Calculated properties

Within DFT (r2SCAN), NaIBr2 (P63/mmc, hexagonal) is found to have a lattice parameter along the a axis of 4.553 Å, a unit cell dimension c of 16.58 Å, a ρ of 3.454 g/cm^3 and a mean distance to the closest neighbouring atom of 2.791 Å.

Within r2SCAN+SOC, MgPd2Zn3 (P6/mmm) is found to have a near-Fermi-level density of states (DOS, window half-width ≈ 0.2 eV) of 0.305 states/eV per atom.

Ti4CN (I-4m2, tetragonal) was studied in OFR2 (remark: doubtful: it includes the strain energy of another functional's geometry), where its E_form equals -1.10 eV per atom.

Within PET-OMat-S (machine-learned potential), V4NbGe4 (I4/m, tetragonal) is found to have a wavenumber of the lowest-lying optical phonon at the Brillouin zone centre (negative if imaginary) of -110.8 cm^-1.

Within DFT (PBEsol), RbLi2BiCl6 (R-3, rhombohedral) is found to have a static dielectric constant κ of 8.9.

Within PET-OMAD-S (machine-learned potential), ZnInAlS4 (I-4, tetragonal) is found to have an E_form of -0.83 eV per atom.

SbInF6 (R-3, rhombohedral) was studied in DFT (r2SCAN) (remark: doubtful), where its volume equals 16.4 Å3/atom.

W2MoSi6 (C222, orthorhombic) was studied in DFT (PBEsol), where its Voigt–Reuss–Hill shear modulus equals 159.1 GPa, its polycrystalline Young's modulus (Hill) equals 388.0 GPa, its Poisson's ratio (Hill) equals 0.220, its polycrystalline longitudinal sound velocity equals 7.105 km s⁻¹, its isotropic aggregate V_S equals 4.258 km s⁻¹ and its Θ_D (elastic) equals 592.1 K.